Computed values

Formula  Symmetry  System  Theory  Remark  Result
CaSn2Sb  P4/mmm  -3% biaxial strain in the (001) plane  r²SCAN+D3(BJ)  -  density of states within about 0.2 eV of the Fermi level 0.481 states/eV per atom; mean in-plane stress, positive in tension -1.981 GPa
rhombohedral ordered CdSe0.25Te0.75  R-3m  -  vdW-DF-cx  -  density of states within about 0.2 eV of the Fermi level 0.444 states/eV per atom
tetragonal TlAs  P4/nmm  -  MS-PBEl  doubtful  density of states within about 0.2 eV of the Fermi level 0.386 states/eV per atom
hexagonal Sc2GeTe  P6_3/mmc  +3.6% uniaxial strain along [11-20]  optPBE-vdW  -  density of states within about 0.2 eV of the Fermi level 0.199 states/eV per atom; energy relative to the unstrained cell 8.091 meV/atom; uniaxial stress, positive in tension 3.117 GPa
tetragonal TiNiGa  I4mm  -  HSE06  -  density of states within about 0.2 eV of the Fermi level 0.482 states/eV per atom; mean Fermi velocity 4.229 10⁵ m/s; shear modulus (Hill average) 65.50 GPa; Young's modulus (Hill average) 172.3 GPa; elastic constant C11 210.8 GPa; elastic constant C12 121.6 GPa
A15 Mo3Sn  Pm-3n  -  PBEsol  -  density of states within about 0.2 eV of the Fermi level 0.549 states/eV per atom
CaPdAlSi2  I-4m2  -  AM05  -  density of states within about 0.2 eV of the Fermi level 0.218 states/eV per atom
rhombohedral Sc2RuCo3  R-3m  -  PBEsol  -  density of states within about 0.2 eV of the Fermi level 1.128 states/eV per atom; spin polarisation near the Fermi level -22.30 %; largest spin moment on one atom 0.562 μB
orthorhombic Ba2ScO3  Immm  -  AM05  -  density of states within about 0.2 eV of the Fermi level 0.135 states/eV per atom
hexagonal ScNb2B6  P6/mmm  -  BEEF-vdW  -  density of states within about 0.2 eV of the Fermi level 0.219 states/eV per atom
trigonal Mo3S5Te  P31m  on the lattice of Hf3S5Te  r²SCAN+rVV10  doubtful: a control may not isolate what it is meant to, or may not be quite as described  density of states within about 0.2 eV of the Fermi level 0.593 states/eV per atom
tetragonal La3AlO  P4/mmm  -  WC  -  density of states within about 0.2 eV of the Fermi level 0.978 states/eV per atom
IrNi5  Cmmm  -2.25% biaxial strain in the (010) plane, other dimensions held  HSE06  doubtful: the cell isn't fully relaxed  density of states within about 0.2 eV of the Fermi level 0.264 states/eV per atom; spin polarisation near the Fermi level -14.00 %; largest spin moment on one atom 1.040 μB; energy relative to the unstrained cell 15.01 meV/atom; mean in-plane stress, positive in tension -9.775 GPa
YCuZn  Cmcm  -  PBEsol  -  density of states within about 0.2 eV of the Fermi level 0.648 states/eV per atom; shear modulus (Hill average) 37.08 GPa; Young's modulus (Hill average) 97.32 GPa; Drude plasma energy (mean over directions) 4.524 eV; resistivity times mean free path, ρλ (mean over directions) 13.36 10⁻¹⁶ Ω m²; Poisson's ratio (Hill average) 0.312
monoclinic Ag2Al  Cm  -  HSE06  -  density of states within about 0.2 eV of the Fermi level 0.223 states/eV per atom
tetragonal RhCu2In  P4/mmm  +1.2% uniaxial strain along [001]  r²SCAN+D3(BJ)-ATM+SOC  -  density of states within about 0.2 eV of the Fermi level 0.224 states/eV per atom; mean Fermi velocity 7.133 10⁵ m/s; energy relative to the unstrained cell 0.888 meV/atom; uniaxial stress, positive in tension 1.654 GPa
MnRu3Ga2  P-3m1  on the lattice of MnNi3Ga2  HSE06  -  density of states within about 0.2 eV of the Fermi level 0.423 states/eV per atom; spin polarisation near the Fermi level 40.68 %; largest spin moment on one atom 3.572 μB
monoclinic ordered Zr1.5Ti0.5PTe2  Pm  -  HSE06+D3(BJ)  -  density of states within about 0.2 eV of the Fermi level 0.336 states/eV per atom
orthorhombic LaSrSb2As2  Amm2  -  PBEsol  doubtful  density of states within about 0.2 eV of the Fermi level 0.357 states/eV per atom
tetragonal Fe4Sn3  I4/mmm  -  HSE06  -  density of states within about 0.2 eV of the Fermi level 0.391 states/eV per atom; spin polarisation near the Fermi level -31.16 %; largest spin moment on one atom 3.126 μB
rhombohedral Ga4N2PAs  R3m  -  LDA  -  density of states within about 0.2 eV of the Fermi level 0.088 states/eV per atom
rhombohedral AlNiF6  R-3  -  LDA  -  density of states within about 0.2 eV of the Fermi level 0.659 states/eV per atom; spin polarisation near the Fermi level 96.87 %; largest spin moment on one atom 0.756 μB
rhombohedral Ca2PtGaO6  R-3  at 4 GPa  r²SCAN-L  -  density of states within about 0.2 eV of the Fermi level 0.529 states/eV per atom
MnCu2Ga  P4/mmm  -  HSE06  not the ground state; doubtful: it relaxed to a cell whose proportions differ from the given one's by over 8%  density of states within about 0.2 eV of the Fermi level 0.312 states/eV per atom; spin polarisation near the Fermi level -29.52 %; largest spin moment on one atom 4.316 μB